Q: What does hybrid DFT (HSE06) give for Mg₄LaAg [No. 123] (with the lattice vectors of Mg₄ScAg)?
A: The computed band gap is 0.00 eV.

Task: estimate the hybrid DFT (HSE06) result for cubic dicalcium silicide (uniaxial strain ∥ [001]: +1.5%).
Answer: computed minimum direct energy gap 1.044 eV
In the lab, unstrained Ca2Si (Pnma) shows a band gap of 0.9 eV (298 K, from conductivity slope or optical absorption edge, not stated which).

Task: estimate the hybrid DFT (HSE06) result for Cs2WO2S2 [C2/c].
Answer: computed minimum direct energy gap 3.837 eV

Task: estimate the hybrid DFT (HSE06) result for Rh₅Au [No. 123].
Answer: N(E) within ~0.2 eV of E_F 0.909 states/eV per atom

Task: estimate the hybrid DFT (HSE06) result for Mg2CdTeSe2 [Cc].
Answer: computed band gap 2.60 eV

Task: estimate the N12 result for TiWCrC₃ [No. 156].
Answer: average volume per atom 9.3 Å3/atom

Task: estimate the optB88-vdW result for Ta₃NbAsN₃ [No. 8].
Answer: computed band gap 0.00 eV

Q: What does rVV10 give for ytterbium oxychloride [No. 166] (at p = 6 GPa)?
A: The average volume per atom is 17.1 Å3/atom.

Q: What does DFT-PBEsol give for CoSi₂Al₆ [No. 189]?
A: The bulk modulus K is 106 GPa.

Task: estimate the DFT (r2SCAN) result for Nb₅Cr [No. 65] ((010)-plane biaxial strain: -1.2%).
Answer: lowest zone-center optical phonon frequency (negative if imaginary) 121.3 cm^-1

Q: What does MACE-MPA-0 (machine-learned potential) give for TaRuPt₄ [No. 216]?
A: The lowest zone-center optical phonon frequency (negative if imaginary) is -60.12 cm^-1.

Q: What does MACE-MPA-0 (machine-learned potential) give for alpha-SrSiO3 [C2/c] (+1.2% biaxial strain in the (001) plane)?
A: The elastic strain energy is 1.448 meV/atom and the average in-plane stress (tensile positive) is 1.231 GPa.